Calculations on Gd₃Sc₃TeO₁₂ in R3 with PBEsol+SOC (remark: doubtful) yield a hole mass (harmonic mean over directions) of 2.636 m_e.
With HLE16, we obtain for ordered BaS₀.₂₅Se₀.₇₅ in P4/mmm a hole mass (harmonic mean over directions) of 0.854 m_e.
Calculations on Au₃SiF₇ in Cm with PBEsol (remark: doubtful) yield a hole mass (harmonic mean over directions) of 1.462 m_e.
Calculations on SrN3F in P21/m with HSE06 (remark: doubtful) yield a hole mass (harmonic mean over directions) of 2.167 m_e.
Calculations on ordered Sr₀.₅Ca₀.₅WO₄ in I-4 with LDA yield a hole mass (harmonic mean over directions) of 2.293 m_e.
Calculations on MgGe₃S₂Se₂ in R-3m with r2SCAN yield a hole mass (harmonic mean over directions) of 0.159 m_e.
With MS2, we obtain for BaMgSe₂ in R3m a hole mass (harmonic mean over directions) of 0.394 m_e.
With N12, we obtain for Ra₃SrCa₂Se₃Te₃ in Cm a hole mass (harmonic mean over directions) of 0.434 m_e.